First-principles data

Calculations on a surface Hf atom (bonded to 5 O and N, and to O of the adsorbate; 1.2 Å below the adsorbate-free surface's top heavy atom) beside intact adsorbed H2O on aminated m-HfO$_2$(001) with 3.8 bridging NH$_2$/nm² and 3.8 bridging OH/nm² (adsorbed at an areal density of 0.95/nm²) with HSE06 ΔSCF on r2SCAN+rVV10 geometries (remark: its lab check passed, but had no case like this; the surface is metastable, as it has a lower form; its calibration, in a metal, may not carry over; at best metastable, as a reacted form is lower; less sure for a transition metal in a compound) yield a Hf 4f7/2 binding energy (referenced to the vacuum level of the adsorbate-free surface, calibrated to one measured line) of 20.65 eV.